Within r²SCAN, monoclinic Zr<sub>6</sub>Sb<sub>2</sub>N (No. 12) is found to have a formation energy of -0.9 eV/atom.

trigonal LaMnSbO<sub>6</sub> (No. 149) was studied in r²SCAN+U, where its formation energy equals -2.4 eV/atom.